{"compound": "amorphous form of InGaZnO4", "system": "O atom (bonded to 2 In, 1 Ga and 1 Zn; 3.09 Å from the defect) at an O vacancy holding one H (charge -1; as H on metal; the missing O was bonded to 1 In, 1 Ga and 1 Zn; nearest metals In at 1.8 Å, Zn at 1.9 Å, Ga at 2.1 Å, In at 2.7 Å and In at 3.5 Å)", "method": "LAK on r²SCAN geometries", "remark": "such values missed their lab check; a learned potential made the glass; it may ionize in a larger cell; metals trap two of the electrons, and in HSE06 such forms are almost never as stable as charge +1", "¹⁷O QCC (C_Q) [MHz]": -3.22}
{"compound": "HCl-modified hydroxylated α-quartz SiO2(0001), starting from 9.7 geminal silanols per nm² and adsorbing 1.4 HCl per nm²", "system": "removal of one surface atom as H2O(g), 1.44 nm² surface cell", "method": "HSE06//r²SCAN+rVV10", "remark": "not checked against measurements; an upper bound", "lowest removal energy found among the sites, with any ligands supplied by the surface [eV]": 0.72}